Computed values

With r2SCAN+rVV10, we obtain for RuIrTaSe6 (Pmn21) (remark: the magnetic order is undecided) a net magnetic moment μ of 0.04 μB/atom.
Calculations on the (001) surface plane of AlCo₃NiSi₃ (P1) (without spin polarization) with r2SCAN yield a surface energy of 2.06 J m-2.